GaSb/In0.4375Ga0.5625As0.5625Sb0.4375 heterojunction (substrate: In0.4375Ga0.5625As0.5625Sb0.4375(001)) / HSE06 with spin–orbit coupling / conduction band lineup (In0.4375Ga0.5625As0.5625Sb0.4375 measured from GaSb): -0.608 eV / valence band lineup (GaSb measured from In0.4375Ga0.5625As0.5625Sb0.4375): 0.329 eV / theoretical Eg(GaSb): 0.648 eV / theoretical Eg(In0.4375Ga0.5625As0.5625Sb0.4375): 0.368 eV
Ti5NbC3 (space group C2/m) / r2SCAN meta-GGA / G: 119 GPa / elastic modulus: 298 GPa
Na3As(0001)/ZnO(11-20) heterointerface / r²SCAN+rVV10 with HSE06 band edges / valence band lineup (Na3As measured from ZnO): 2.32 eV / conduction band lineup (Na3As measured from ZnO): 0.516 eV
monolayer InSe on Ta(100) / r²SCAN+rVV10 with HSE06 band edges (remark: the sheet didn't stay whole; this method failed a lab check: a barrier's change between two contacts, against spectra) / Schottky barrier to the conduction band: 0.869 eV / Schottky barrier to the valence band: 1.54 eV
Zr2B (space group R-3m) / r2SCAN meta-GGA / relative mass increase Δm/m0 for the first Mg uptake step: 18.9 %
SrS(100)/Ge2Sb2Te5(0001) heterointerface / r²SCAN+rVV10 with HSE06 band edges / valence band lineup (SrS measured from Ge2Sb2Te5): -0.873 eV / conduction band lineup (SrS measured from Ge2Sb2Te5): 2.21 eV
Immm LiC(011) on P42/mnm SnO2(100), fit 3 / r²SCAN+rVV10 / interfacial work of separation: 1.19 J/m² / minimum distance across the interface d_min: 1.74 Å / potential step due to the interface dipole: -2.72 eV
Nb4O5(101) on HfB2(11-20) / r²SCAN+rVV10 / interfacial work of separation: 2.90 J/m² / minimum distance across the interface d_min: 1.46 Å / Φ(Nb4O5) − Φ(HfB2): -0.698 eV
Fm-3m SrCl2(111) on P63/mmc BaAgSb(0001) / r²SCAN+rVV10 with HSE06 band edges / valence band lineup (SrCl2 measured from BaAgSb): -5.58 eV / conduction band lineup (SrCl2 measured from BaAgSb): 0.708 eV
TaNi3(001) on BiOF(001) / r²SCAN+rVV10 (remark: this method failed a lab check: work of separation) / interfacial work of separation: 0.866 J/m²
Ni2Ge(001) on Cu2HgGeS4(110) / r²SCAN+rVV10 (remark: this method failed a lab check: work of separation) / interfacial work of separation: 2.11 J/m²
La2O2S(0001)/InP(111)B heterointerface / r²SCAN+rVV10 with HSE06 band edges / valence band lineup (La2O2S measured from InP): -1.59 eV / conduction band lineup (La2O2S measured from InP): 1.11 eV
1L-CdBr2/1L-ZrS3 / r²SCAN+rVV10 / Eb: 12.2 meV/Å² / separation between the two sheets: 3.44 Å / interface dipole barrier: -0.0200 eV
CoF2(101) on Cs2S(101) / r²SCAN+rVV10 / interfacial work of separation: 0.239 J/m² / minimum distance across the interface d_min: 3.01 Å / potential step due to the interface dipole: 2.00 eV
cubic La2O3(110)/Cu3TaSe4(110) heterointerface / r²SCAN+rVV10 with HSE06 band edges / valence band lineup (La2O3 measured from Cu3TaSe4): -1.18 eV / conduction band lineup (La2O3 measured from Cu3TaSe4): 1.34 eV
Ag(111) on K3As(0001) / r²SCAN+rVV10 (remark: this method failed a lab check: work of separation) / interfacial work of separation: 0.721 J/m²